With RPBE on rescaled r2SCAN geometries, we obtain for the point defect $\mathrm{Br_{i}}$ in Si$_{3}$Ti$_{5}$ (P6$_{3}$/mcm) (p(HBr) = p(H$_{2}$) = 1 bar, assuming no compound formation) (remark: not checked against measurements) a log10 of the bromine solubility (atoms per host atom) at 100 °C of -17.6, a log10 of the bromine solubility (atoms per host atom) at 400 °C of -12.6 and a log10 of the bromine solubility (atoms per host atom) at 800 °C of -10.2.
With PBEsol on rescaled r2SCAN geometries, we obtain for the point defect $\mathrm{Br_{i}}$ in Al$_{2}$Pt (Fm-3m) (Br on the Pt site with the host atom pushed off it, p(HBr) = p(H$_{2}$) = 1 bar, assuming no compound formation) (remark: not checked against measurements; the lowest interstitial has a host atom off its site, which may take a high barrier to reach; in the undisturbed crystal it would dissolve less, bind to vacancies much more strongly and perhaps move faster) a log10 of the bromine solubility (atoms per host atom) at 100 °C of -22.7, a log10 of the bromine solubility (atoms per host atom) at 400 °C of -14.4 and a log10 of the bromine solubility (atoms per host atom) at 800 °C of -10.5.